Computed values

| formula | space group | system | method | result |
|---|---|---|---|---|
| Co8PtIr | P3m1 | - | SevenNet-0 (machine-learned potential) | VRH shear modulus G 69.67 GPa; VRH Young's modulus 189.4 GPa; elastic tensor component C11 369.6 GPa; elastic tensor component C12 235.0 GPa; elastic tensor component C13 128.4 GPa; elastic tensor component C33 326.3 GPa |
| NiNbO3 | R-3c | - | PET-OMat-S (machine-learned potential) | VRH shear modulus G 70.18 GPa; VRH Young's modulus 187.3 GPa; elastic tensor component C11 299.3 GPa; elastic tensor component C12 142.9 GPa; elastic tensor component C13 152.2 GPa; elastic tensor component C33 223.3 GPa |
| Ca6O2SiSn | P4/mmm | - | DFT (PBEsol) | VRH shear modulus G 51.40 GPa; VRH Young's modulus 121.0 GPa; elastic tensor component C11 132.8 GPa; elastic tensor component C12 24.99 GPa; elastic tensor component C13 29.73 GPa; elastic tensor component C33 128.3 GPa |
| Al5CoNiTa | Pmm2 | - | MACE-MPA-0 (machine-learned potential) | VRH shear modulus G 70.04 GPa; VRH Young's modulus 181.3 GPa; ν_VRH 0.294; polycrystalline longitudinal sound velocity 6.101 km s⁻¹; isotropic aggregate VS 3.294 km s⁻¹; θD from the mean sound velocity 454.8 K |
| Co4GaMn3 | I41/amd | - | MACE-MPA-0 (machine-learned potential) | VRH shear modulus G 99.12 GPa; VRH Young's modulus 250.3 GPa; max. Γ phonon freq. (computed cell) 285.6 1/cm; ΔE relative to the P4/mmm configuration 2.359 meV/atom; ν_VRH 0.263; polycrystalline longitudinal sound velocity 6.127 km s⁻¹ |
| Hf2WSi3C6 | P3m1 | - | PET-OMat-S (machine-learned potential) | VRH shear modulus G 64.51 GPa; VRH Young's modulus 172.9 GPa; elastic tensor component C11 298.8 GPa; elastic tensor component C12 110.4 GPa; elastic tensor component C13 114.9 GPa; elastic tensor component C33 346.9 GPa |
| CoGeIrSc | F-43m | fixed ScIrCoSn cell | PET-OMat-S (machine-learned potential) | VRH shear modulus G 29.07 GPa; VRH Young's modulus 80.68 GPa; elastic tensor component C11 157.1 GPa; elastic tensor component C12 101.5 GPa; elastic tensor component C44 29.96 GPa; ν_VRH 0.388 |
| Au2CuSn4 | C2/m | - | PET-OMAD-S (machine-learned potential) | VRH shear modulus G 16.34 GPa; VRH Young's modulus 45.56 GPa; ν_VRH 0.394; polycrystalline longitudinal sound velocity 3.052 km s⁻¹; isotropic aggregate VS 1.277 km s⁻¹; θD from the mean sound velocity 153.3 K |
| Al5IrTi2 | C2/m | - | PET-OMat-S (machine-learned potential) | VRH shear modulus G 53.78 GPa; VRH Young's modulus 141.3 GPa; ν_VRH 0.313; polycrystalline longitudinal sound velocity 5.935 km s⁻¹; isotropic aggregate VS 3.094 km s⁻¹; θD from the mean sound velocity 412.3 K |
| BCoCu2Mg | P4/mmm | - | PET-OMat-S (machine-learned potential) | VRH shear modulus G 53.76 GPa; VRH Young's modulus 141.9 GPa; elastic tensor component C11 275.4 GPa; elastic tensor component C12 54.40 GPa; elastic tensor component C13 54.54 GPa; elastic tensor component C33 301.4 GPa |
| Fe3Pt2Ni5 | P3m1 | - | EAM (force field) | VRH shear modulus G 48.44 GPa; VRH Young's modulus 131.9 GPa; elastic tensor component C11 235.7 GPa; elastic tensor component C12 159.2 GPa; elastic tensor component C13 94.88 GPa; elastic tensor component C33 256.6 GPa |
| Al4AsGa2P5 | Cm | - | GFN1-xTB (tight binding) | VRH shear modulus G 36.59 GPa; VRH Young's modulus 92.69 GPa; ν_VRH 0.267; empirically estimated Vickers hardness 5.526 GPa; polycrystalline longitudinal sound velocity 6.161 km s⁻¹; isotropic aggregate VS 3.476 km s⁻¹ |
| Fe5In4Mn | P4/mmm | - | PET-OMat-S (machine-learned potential) | VRH shear modulus G 30.31 GPa; VRH Young's modulus 81.14 GPa; elastic tensor component C11 108.0 GPa; elastic tensor component C12 87.92 GPa; elastic tensor component C13 73.75 GPa; elastic tensor component C33 84.99 GPa |
| Ti2N2Te | P-3m1 | - | MACE-MPA-0 (machine-learned potential) | VRH shear modulus G 36.93 GPa; VRH Young's modulus 98.83 GPa; elastic tensor component C11 170.3 GPa; elastic tensor component C12 109.7 GPa; elastic tensor component C13 66.36 GPa; elastic tensor component C33 122.8 GPa |
| Fe8MnNiPt2 | Pmm2 | - | PET-OMat-S (machine-learned potential) | VRH shear modulus G 61.86 GPa; VRH Young's modulus 161.2 GPa; ν_VRH 0.303; polycrystalline longitudinal sound velocity 4.537 km s⁻¹; isotropic aggregate VS 2.411 km s⁻¹; θD from the mean sound velocity 346.9 K |
| Na3YCl6 | R-3 | - | DFT (PBEsol) | VRH shear modulus G 9.48 GPa; VRH Young's modulus 24.90 GPa; elastic tensor component C11 31.12 GPa; elastic tensor component C12 14.95 GPa; elastic tensor component C13 17.96 GPa |
| Ti3TaAl2N2 | P-6m2 | - | PET-OMat-S (machine-learned potential) | VRH shear modulus G 106.7 GPa; VRH Young's modulus 260.8 GPa; max. Γ phonon freq. (computed cell) 587.6 1/cm; ΔE relative to the P3m1 configuration 3.368 meV/atom; ν_VRH 0.223; polycrystalline longitudinal sound velocity 6.914 km s⁻¹ |
| GeInTe3 | R-3 | - | PET-MAD-S 1.6+D3(BJ) (machine-learned potential) | VRH shear modulus G 14.78 GPa; VRH Young's modulus 37.42 GPa; elastic tensor component C11 71.51 GPa; elastic tensor component C12 24.53 GPa; elastic tensor component C13 13.01 GPa; elastic tensor component C33 27.23 GPa |
| ScLaAl2O6 | P-3m1 | - | SevenNet-l3i5+D3(BJ) (machine-learned potential) | VRH shear modulus G 64.12 GPa; VRH Young's modulus 170.1 GPa; elastic tensor component C11 202.8 GPa; elastic tensor component C12 114.8 GPa; elastic tensor component C13 149.3 GPa; elastic tensor component C33 277.8 GPa |
| NSiY3 | Pm-3m | - | DFT (r2SCAN) | VRH shear modulus G 68.32 GPa; VRH Young's modulus 167.2 GPa; elastic tensor component C11 213.1 GPa; elastic tensor component C12 44.93 GPa; elastic tensor component C44 59.44 GPa; ν_VRH 0.224 |
| Al3AsN3Sb | Cm | - | MACE-MPA-0 (machine-learned potential) | VRH shear modulus G 19.40 GPa; VRH Young's modulus 50.33 GPa; ν_VRH 0.297; polycrystalline longitudinal sound velocity 4.423 km s⁻¹; isotropic aggregate VS 2.378 km s⁻¹; θD from the mean sound velocity 294.5 K |
| BiHf2KO6 | R3 | - | PET-MAD-S 1.6 (machine-learned potential) | VRH shear modulus G 73.59 GPa; VRH Young's modulus 181.6 GPa; elastic tensor component C11 230.9 GPa; elastic tensor component C12 84.67 GPa; elastic tensor component C13 56.60 GPa; elastic tensor component C33 180.4 GPa |
| HgSeTeZn | Pmm2 | - | DFT (PBEsol) | VRH shear modulus G 18.45 GPa; VRH Young's modulus 49.42 GPa; ν_VRH 0.339; polycrystalline longitudinal sound velocity 3.302 km s⁻¹; isotropic aggregate VS 1.629 km s⁻¹; θD from the mean sound velocity 178.9 K |
| MgCrMn2B4 | Pmmm | - | SevenNet-0 (machine-learned potential) | VRH shear modulus G 94.18 GPa; VRH Young's modulus 249.0 GPa; ν_VRH 0.322; polycrystalline longitudinal sound velocity 8.155 km s⁻¹; isotropic aggregate VS 4.179 km s⁻¹; θD from the mean sound velocity 674.3 K |